trigonal Nb1 S3 Se1 W1 [P3m1] by HSE06+D3(BJ) → theoretical band gap 0.00 eV
K3AlF6 [I4/m], on the lattice of Rb3AlF6 by DFT (r2SCAN) → theoretical band gap 6.86 eV
triclinic C48H20Cl4 [P-1] by DD-r2SCANH → theoretical band gap 3.39 eV
tetragonal As2 La2 O2 Ti1 Zn1 [P-4m2], uniaxially strained by +1.5% along [100], zero transverse strain by hybrid DFT (HSE06) → theoretical band gap 0.00 eV
monoclinic Mg1 Rb2 S4 Zn2 [C2/m] by revM11 → theoretical band gap 8.58 eV
trigonal Mo2 S2 Se2 Te2 W1 [P3m1] by hybrid DFT (HSE06) → theoretical band gap 0.00 eV
cubic Cu1 Rh1 [Pm-3m] by hybrid DFT (HSE06) → theoretical band gap 0.00 eV
Mn3Sn [Fm-3m], -4.5% uniaxial strain along [001], other dimensions held by WC (remark: not the ground state; doubtful) → theoretical band gap 0.00 eV [measured: unstrained Mn3Sn (P63/mmc): band gap 0 eV (a metal, no gap)]
Ba2FePbO6 [Fm-3m], at 3 GPa by DFT-PBEsol (remark: not the ground state) → theoretical band gap 0.00 eV
monoclinic Cr1 Rh6 Ru2 [C2/m], under biaxial strain of +2.4% in the (001) plane, other dimensions fixed by HSEsol → theoretical band gap 0.00 eV
Ba2GeSe4 [P21/m] by DD-r2SCANH → theoretical band gap 2.84 eV
In3GaTeSe3 [R3m], -0.8% uniaxial strain along [11-20] by HSE06+D3 → theoretical band gap 0.93 eV